DFT results

Within PBEsol ΔSCF on r²SCAN+rVV10 geometries, a C atom (bonded to H and 2 C, and to Ga of the surface) of intact adsorbed hexafluoroacetylacetone (enol) on bare GaN (10-10) substrate (at a coverage of 1.01/nm²) (remark: not checked against measurements; at best metastable, as a reacted form is lower) is found to have a chemical shift ΔEb of the C 1s binding energy relative to the C site bonded to H and 2 C in gas-phase hfacH of -2.08 eV. Within HSE06, C replacing N complexed with C replacing N in h-boron nitride (at the measured lattice, charge +1, spin 1/2, about C2v symmetry, nucleus: N with 3 B at 1.42 to 1.46 Å, 2.56 Å from the atom with the most spin) is found to have a ¹⁴N Fermi contact hyperfine constant of 4.54 MHz, a ¹⁴N anisotropic hyperfine constant b (A∥ = a + 2b) of 6.68 MHz, a ¹⁴N nuclear quadrupole coupling constant of 1.10 MHz, an EFG asymmetry parameter η of 0.76, an integrated spin magnetization in the atom's Voronoi volume of 0.124 electrons and a site-projected net spin of s character (PAW sphere) of 0.003 electrons. Within DD-r²SCAN, Al on Si's site next to a vacancy of N in Si2N2O in Cmc21 (in its lowest form at each charge) (remark: the pair may not be bound; its two charges lie on unlike sites or axes; not checked against measurements) is found to have a (−1/−2) double acceptor level above the valence band of 5.83 eV, a pressure coefficient of the (-1/-2) charge transition level with respect to the valence band edge of 32 meV/GPa and a pressure coefficient of the energy separation from the (-1/-2) level up to the CBM of 31 meV/GPa. an O vacancy near the interface of orthorhombic HfO2(100) on amorphous SiO2 (0.3 Å into the orthorhombic HfO2 from interface 1, at a site bonded to 2 Hf + 1 Si) was studied in HSE06 (remark: one site in one model; this method missed its lab check), where its E(0/-1) − EV, with EV of amorphous SiO₂ equals 5.61 eV, its (0/-1) charge transition level below the CBM of amorphous SiO₂ equals 1.87 eV, its defect charge transition energy (-1/-2) above the valence band edge of orthorhombic HfO₂ equals 5.13 eV, its EC − ε(-1/-2) for orthorhombic HfO₂ equals 0.90 eV, its E(-1/-2) − EV, with EV of amorphous SiO₂ equals 5.69 eV and its (-1/-2) charge transition level below the CBM of amorphous SiO₂ equals 1.78 eV. Within r2SCAN, an O atom (bonded to 4 In; 3.97 Å from the defect) at an O vacancy holding two H (charge 0; as two H on metals; the missing O was bonded to 2 In and 2 Zn; nearest metals Zn at 2.1 Å, In at 2.3 Å, In at 2.5 Å, In at 3.0 Å and Zn at 3.3 Å) in amorphous InZnO_x (In/Zn = 2/1) (remark: not checked against measurements; a learned potential made the glass; includes a lasting rearrangement of the glass; with the core hole its sign may differ) is found to have an initial-state chemical shift of the O 1s binding energy from its mean in the defect-free film of 0.15 eV and an initial-state O 1s core-level shift (CLS) from the same atom's binding energy in the pristine structure of 0.19 eV. Within HSE06-D3(BJ)//r²SCAN+rVV10, the ligand transfer F* + AlCl3 → Cl* + AlFCl2, which hands Cl to a top Ga atom (originally bonded to 5 F) on fivefold site of GaF₃(01-12) (periodic surface cell, 2.01 nm² in area) (remark: not checked against measurements; the ligand ends on another atom) is found to have a reaction energy at infinite separation of both reactants and products of -0.47 eV. Within TASK, an O vacancy near the interface of amorphous Al2O3 on ZnO(11-20) (1.3 Å into the amorphous Al2O3 from interface 2, at a site bonded to 2 Al + 1 Zn) (remark: one site in one model; shallow levels aren't counted; a lower structure may be missing) is found to have a charge state with the lowest formation energy at every Fermi level in the ZnO gap of 2 e. Within PBEsol, Cr solute at the (21-31) twin boundary in hexagonal close-packed Ru (solute concentration at the boundary of 1 atom/0.93 nm²) (remark: only its sign in r2SCAN was checked against measurements) is found to have a Rice-Wang embrittlement energy per solute atom, signed negative for embrittlers and positive for cohesion enhancers, solute at its lowest-energy site on either fracture surface of 0.27 eV. Within DD-r²SCAN, interstitial H complexed with Mg replacing Al in alpha-alumina (M_tot = 1 μ_B at q = -1, M_tot = 0 μ_B at q = -2, metastable state at q = -1) (remark: one charge is never the lowest (negative U); the pair isn't bound at some charges) is found to have a mass-weighted displacement ΔQ between charge states -1 and -2 of 2.70 amu^½ Å and a largest atomic displacement between the -1 and -2 charge states of 0.31 Å. Within r²SCAN with semicore states, a Zn atom (bonded to 5 O at 1.97 to 2.40 Å) in amorphous oxide with a metal composition of In:Ga:Zn = 1:3:6 (pristine structure from quench run 5) (remark: such values missed their lab check; a learned potential made the glass) is found to have a QCC C_Q for Zn-67 of 12.4 MHz. Within ωB97M-V/SMD//B3LYP-D4 with no outer waters, [Y(C₂H₄O₇P₂)(H₂O)₄]⁻ dissolved in water (capped trigonal prismatic, singlet, ligand bound by 3 phosphoryl O, protonated at alcohol O; ligand, in any protonation state: 1-hydroxyethane-1,1-diphosphonate) is found to have a highest occupied orbital eigenvalue εH of -9.280 eV, an orbital energy of the possibly diffuse LUMO of 0.557 eV, a Gibbs energy of solvation in a continuum solvent of -683.0 kJ/mol and an electric dipole moment with respect to the center of mass of 33.31 D. Within r²SCAN on r²SCAN+rVV10 geometries, a surface N atom (bonded to 3 Al, and to Al of the adsorbate; level with the adsorbate-free surface's top heavy atom; one of 2 alike) beside reacted AlEt3 (split into C4H10Al (on Al and N) and C2H5 (on Al)) on bare AlN (10-10) substrate (at a coverage of 1.08/nm²) (remark: other products may be lower) is found to have a Bader effective charge of nitrogen in the ground state of -2.40 e, a net Bader charge of the core-ionized nitrogen atom, core-hole charge included of -1.77 e and a full span of initial-state N 1s XPS shifts within the set of like atoms (highest − lowest) of 0.23 eV.